Computed values

| Formula | Space group | System | Functional | Remark | Result |
|---|---|---|---|---|---|
| gas-phase reaction MoH2Cp2 + cyclo[OSiH2OSiH2OSiH2OSiH2] → MoH(OSiH2OSiH2OSiH2OSiH3)Cp2 | - | second reactant: a molecular model of a siloxane ring of four Si; surface modeled: silica | r²SCAN-D4//ωB97X-D3(BJ) | not checked against measurements; part of the path wasn't followed, so the barrier may be higher | activation enthalpy at 298 K (from separated reactants, singlet path) 183.6 kJ/mol |
| aqueous conversion of C2H7O7P2⁻ (singlet, closed by a hydrogen bond from an acidic OH to another of its oxygens, protonated at alcohol O and phosphoryl O ×3) to C2H7O7P2⁻ (singlet, protonated at alcohol O and phosphoryl O ×3) | - | ligand, in any protonation state: 1-hydroxyethane-1,1-diphosphonate | PBE0-D3(BJ)/SMD//B3LYP-D4 with no outer waters | not checked against measurements | standard Gibbs energy change at 25 °C 26.3 kJ/mol |
| ZrCu | P21/m | r2SCAN structure, axes a < b < c | r²SCAN + spin-orbit coupling | the lattice has imaginary phonons at 295 K in one or more functionals | mean Fermi velocity 2.84 ×10⁵ m/s |
| 4H-SiC | P63mc | Mg on Si's site next to interstitial H, 4H polytype, charge 0, spin 1/2, on the quasi-cubic site of Si, about C1 symmetry, nucleus: H with 1 C at 1.08 Å and 1 Mg at 1.75 Å, part of the defect, 3.04 Å from the atom with the most spin | HSE06 hybrid DFT | - | principal ¹H hyperfine value (smallest in size) 0.17 MHz; principal ¹H hyperfine value (middle in size) -2.71 MHz; principal ¹H hyperfine value (largest in size) 3.26 MHz |
| the gas-phase dissociative ionization e⁻ + InMe2 → InMe + CH3⁺ + 2 e⁻ | - | - | B2GP-PLYP-D3(BJ)//ωB97X-D3(BJ) | not checked against measurements | thermochemical threshold energy at 0 K 10.78 eV |
| dissociation of MoO$_2$Br$_2$* into MoO$_2$Br* and Br* on Si-terminated hexagonal MoSi$_2$(10$\bar{1}$1) | - | - | harmonic transition-state theory on RPBE//rev-vdW-DF2 | - | log10 of the forward rate constant in s⁻¹ (200 °C) 12.6; log10 of the forward rate constant in s⁻¹ (300 °C) 12.6; log10 of the forward rate constant in s⁻¹ (400 °C) 12.5; log10 of the reaction probability per collision from the gas (300 °C) 0.0 |
| organosilicate glass (SiCOH) with one methyl group to each Si (modelled as Si22C22O33H66) | - | reaction Si-O + HF → Si-F + H-O of one molecule with one Si-O bond, at one 1.63 Å bond picked for a low transition state, with the attacked Si bonded to 3 O and 1 C, and the leaving O to 2 Si at an angle of 132° to the bond | r²SCAN+rVV10 | this method missed its lab check on reaction energies; the glass is a bond-switching model | free energy of reaction (each gas at 1 bar, 25 °C) 0.19 eV; free energy of reaction (each gas at 1 bar, 400 °C) 0.74 eV; free energy of reaction (each gas at 1 bar, 900 °C) 1.43 eV |
| individual Ti atom on a free-standing 1H-MoSe$_2$ membrane with a hole of one Mo atom and the six Se atoms bonded to it | - | - | rev-vdW-DF2 on r²SCAN+rVV10 geometries | not checked against measurements; may not be converged; the empty opening is metastable; leaving the opening costs more | barrier to pass through the sheet from its deepest site 0.58 eV |
| In$_2$O$_3$ in the amorphous state | - | O atom (bonded to 3 In; 3.56 Å from the defect) at an O vacancy (charge +2; the missing O was bonded to 3 In; nearest metals In at 2.2 Å, In at 2.6 Å, In at 2.7 Å, In at 3.4 Å and In at 3.7 Å) | HSE06 on r²SCAN geometries | such values missed their lab check; a learned potential made the glass; includes a lasting rearrangement of the glass | quadrupole coupling C_Q of ¹⁷O 5.16 MHz |
| regular Si-Si bond with added F near the interface of nitrided SiO2 on Si(001) | - | z = 1.2 Å into Si, with z = 0 at interface 1 | HSE06 hybrid DFT | one site in one model; a metastable level; the defect moves or rebonds away from this site; this method missed its lab check | transition level above valence band of Si (+1/0) 0.88 eV; transition level above valence band of Si (0/-1) 0.85 eV |
| gas-phase dissociative ionization e⁻ + InMe3(NMe3) → InMe3⁺ + NMe3 + 2 e⁻ | - | - | r²SCAN-D4//ωB97X-D3(BJ) | not checked against measurements | thermochemical threshold energy at 0 K 8.59 eV |
| amorphous InGaZnO_x (In/Ga/Zn molar ratio 2/1/2) | - | O atom (bonded to 3 In; 2.98 Å from the defect) at interstitial H (charge -1; as H on metal; nearest metals Zn at 1.8 Å, In at 1.8 Å, Zn at 3.0 Å, Ga at 3.0 Å and In at 3.0 Å) | r2SCAN meta-GGA | such values missed their lab check; a learned potential made the glass; usually not the lowest form at this charge; includes a lasting rearrangement of the glass | quadrupole coupling C_Q of ¹⁷O 4.63 MHz; field-gradient asymmetry η 0.37 |
| Zn at the Σ5 (310)[001] symmetric tilt grain boundary in fcc Cu | - | one solute atom per 0.81 nm² | DFT (PBEsol) | the same calculation in r2SCAN missed its lab check | segregation energy from a substitutional site in bulk Cu (negative if bound) (most stable site) -0.19 eV |
| a free-standing (100) film of 8 cation layers cut from tetragonal (P42/nmc) ZrO2 | - | indexed on a 3.6 × 3.6 × 5.2 Å cell, at +3% biaxial strain, bare | r²SCAN+rVV10 | not checked against measurements; the film left that phase as it relaxed, and what it became depends on the search | mean bond length of O bound to 3 cations (at the surface) 2.18 Å; mean Bader charge of O bound to 3 cations (at the surface) -1.31 e |
| polar orthorhombic (Pca21) Hf0.75Zr0.25O2 with La on 6.25% of the cation sites and compensating vacancies on 1.56% of the O sites | - | stress-free, one quasi-random Hf23Zr7La2O63 cell | DFT-LDA | not checked against measurements | mean optical permittivity 5.21 |
| Si | Fd-3m | In on Si's site at the perfect 60° dislocation, Burgers vector 1/2⟨110⟩, line along ⟨110⟩, glide plane (111), core structure: glide set, with a 5/7 ring and its core atoms paired along the line, one defect per 15.4 Å of line | r2SCAN meta-GGA | - | distance from In to its nearest atom (at the core, charge -1) 2.55 Å; Löwdin charge of In (at the core, charge -1) -0.04 e; distance of its best site from the core's centre (charge -1) 3.7 Å; excess Voronoi volume of its best site in the clean core (charge -1) 13.2 % |
| α-Al$_2$O$_3$ | - | Pd dopant on an Al site, charge-state-specific ground-state geometry | HSE06 hybrid DFT | the supercell may bias an open shell's anisotropy; not checked against measurements | change in formation energy at a hydrostatic volume change of -1.5% (charge -1, Fermi level at the valence band top) 261 meV; change in formation energy at a hydrostatic volume change of +1.5% (charge -1, Fermi level at the valence band top) -254 meV; change in formation energy at -2% biaxial strain in the (001) plane (charge -1, Fermi level at the valence band top) 502 meV; change in formation energy at +2% biaxial strain in the (001) plane (charge -1, Fermi level at the valence band top) -719 meV; change in formation energy at -1% strain under uniaxial stress along [100] in the most favourable orientation (charge -1, Fermi level at the valence band top) 86 meV; change in formation energy at +1% strain under uniaxial stress along [100] in the most favourable orientation (charge -1, Fermi level at the valence band top) -128 meV |
| amorphous InGaZnO_x (In/Ga/Zn molar ratio 2/2/1) | - | In atom (bonded to 6 O at 2.05 to 2.55 Å), defect-free quenched configuration #3 | r2SCAN meta-GGA | such values missed their lab check, which had only other elements; a learned potential made the glass | quadrupole coupling C_Q of ¹¹⁵In -251 MHz; field-gradient asymmetry η 0.81 |
| gaseous Ge(allyl)2⁻ | - | doublet, rearranged, anion of: bis(allyl)germanium | ωB97X-D3(BJ) | - | zero-point energy 3.780 eV |
| neutral Li atom interacting with a neutral I atom in vacuum | - | pair energy minus the sum of the isolated-atom energies, lowest state found | scalar-relativistic MP2 | not checked against measurements | interaction energy (0.9 Å apart) 57.30 eV; interaction energy (1 Å apart) 38.60 eV; interaction energy (1.1 Å apart) 26.59 eV; interaction energy (1.2 Å apart) 18.25 eV; interaction energy (1.3 Å apart) 12.10 eV; interaction energy (1.4 Å apart) 7.473 eV |
| inward hopping of O at the Ir (111) facet | - | O coverage 10.3 nm⁻² (6 per cell), least strongly bound atom, lowest-energy subsurface site at depth ≤ 2.15 Å → lowest-energy site at depth 2.15–4.3 Å, others stay on the surface | RPBE on rescaled rev-vdW-DF2 geometries | not checked against measurements | overall barrier (without zero-point energy) 2.96 eV |
| tetragonal (P42/nmc) ZrO2 with Sr on 6.25% of the cation sites and compensating vacancies on 3.12% of the O sites | - | clamped to the polar phase's (111) plane at -2% biaxial strain, in its own lowest orientation, one quasi-random Zr30Sr2O62 cell | r²SCAN+rVV10 | this method missed its lab check; the tetragonal cell is distorted, and is tetragonal only on average; linear only in small fields; functionals disagree widely | mean static permittivity (at fixed strain) 55.3; static permittivity normal to the film (at fixed strain, with its fourfold axis at about 55° to the film's normal) 35.6; lowest principal static permittivity (at fixed strain) 23.3; middle principal static permittivity (at fixed strain) 31.2; highest principal static permittivity (at fixed strain) 111.3 |
| the gas-phase ion-pair formation e⁻ + SiOI2 → SiI2⁺ + O⁻ + e⁻ | - | - | PBE0-D3(BJ)//ωB97X-D3(BJ) | not checked against measurements | thermochemical threshold energy at 0 K 12.56 eV |
| neutral Br atom interacting with a neutral Rh atom in vacuum | - | lowest-energy state found, zero impact parameter, as a function of c.m. collision energy | scalar-relativistic ωB97M-V | not checked against measurements | distance of closest approach (at 1000 eV) 0.643 Å; distance of closest approach (at 3000 eV) 0.4625 Å |